DFT results

Crystal	Symmetry	Case	Theory	Remark	Result
orthorhombic Fe6Ni5Rh	Cmmm	-	r2SCAN meta-GGA	-	formation energy -0.10 eV per atom
rhombohedral Y3N2	R-3m	-	r2SCAN meta-GGA	-	volume 18.5 Å³ per atom
behierite (tantalum orthoborate)	-	(100)-oriented surface, on: cation	r2SCAN meta-GGA	with the H2O split	adsorption energy of H2O on a metal or metalloid ion -1.60 eV; adsorption energy of H2O on a metal or metalloid ion less that of NH3 -0.17 eV
orthorhombic PdAu2Se	Cmcm	-	r2SCAN meta-GGA	-	volume 18.5 Å³ per atom
tetragonal Er2Ir2In	P4/mbm	-	r2SCAN meta-GGA	-	density 13.36 g/cm³; energy above competing phases 89 meV/atom; states at Fermi level 0.43 per eV per atom
hexagonal BaGa(BO3)F2	P63/m	Cs_Ba	r2SCAN, against HSE06's band edges	-	defect's acceptor level, above the valence-band top 1.48 eV; defect's deepest level, from the nearer band edge 1.48 eV; peak of the defect's emission 4.30 eV; defect's classical barrier to capture 3.23 eV
Ruddlesden–Popper Ba3Zr2O7	-	-	r2SCAN+rVV10	-	elongation of the equilibrium shape 1; flatness of the equilibrium shape 1.532; share of the equilibrium shape on its main form of face 43 %; mean surface energy of the equilibrium shape 1.05 J/m²; formation energy of a 5 nm particle -3.398 eV per atom; sphericity of the equilibrium shape 0.87
YAg2Zn3	P6/mmm	(11-20) surface	r2SCAN meta-GGA	-	surface energy 1.16 J/m²
ThGeO4	I41/a	-	HSE06 hybrid DFT	-	formation energy -2.88 eV per atom
monoclinic Sr8AgCu15O16	C2/m	-	HSE06 hybrid DFT	-	formation energy -1.42 eV per atom
orthorhombic SrAu3Si2	Cmcm	-	r2SCAN+rVV10	-	shear modulus 43 GPa; Young's modulus 113 GPa
orthorhombic antimony mononitride	Cmc21	-	r2SCAN+rVV10	-	density 6.11 g/cm³; cohesive energy 3.47 eV/atom
L12 TiIr3	Pm-3m	-	r2SCAN meta-GGA	-	formation energy -0.79 eV per atom
tetragonal LaBiOTe2	P4/nmm	-	optB86b-vdW	-	volume 29.1 Å³ per atom
trigonal ordered Hg0.5Cd0.5S	P3m1	-	r2SCAN+rVV10	-	shear modulus 14 GPa; Young's modulus 40 GPa
orthorhombic Zr3BiO	Cmcm	-	r2SCAN meta-GGA	-	bulk modulus 120 GPa
LiIn5S8	P-42m	-	r2SCAN+rVV10	-	volume 24.8 Å³ per atom
Ca3BN3	P4/mmm	-	r2SCAN meta-GGA	-	formation energy -1.27 eV per atom
hexagonal InMo3S3	P63/m	-	r2SCAN meta-GGA	-	density 5.68 g/cm³; energy above competing phases 27 meV/atom; cohesive energy 4.62 eV/atom
orthorhombic lanthanum rhodium oxide	Pnma	V_O^{0}, in the oxygen-rich limit	r2SCAN meta-GGA	-	formation energy 3.68 eV
(10-11) rhombohedral Cu4BiP10 surface	R3m	-	r2SCAN meta-GGA	-	surface energy 0.56 J/m²
cubic Pb7ZnTi8O24	Pm-3m	gap: HSE06, wavelength: 589, thickness: 500	r2SCAN with spin-orbit coupling, by independent particles and with the shift to HSE06's gap	-	spread of the onset of absorption between polarisations with spin-orbit coupling 0.00 eV; absorption coefficient at 589 nm with spin-orbit coupling 0 per μm; limiting solar efficiency of a film 500 nm thick with spin-orbit coupling 3.8 %; electronic permittivity by independent particles with spin-orbit coupling 7.05
monoclinic Na12Cd7In	Cm	-	r2SCAN+rVV10	-	mean surface energy of the equilibrium shape 0.39 J/m²; flatness of the equilibrium shape 1.129; elongation of the equilibrium shape 1.02; sphericity of the equilibrium shape 0.93; formation energy of a 5 nm particle 0.037 eV per atom
RbInH2	Cmcm	-	r2SCAN+rVV10	-	magnetic moment 0.00 μB per atom